{"formula": "LaAgMgCd4", "sg": "P4/mmm", "xc": "PET-OMAD-S (machine-learned potential)", "bulk modulus [GPa]": 52}
{"formula": "ScIr2Al3", "sg": "No. 191", "xc": "MACE-MPA-0 (machine-learned potential)", "bulk modulus [GPa]": 140}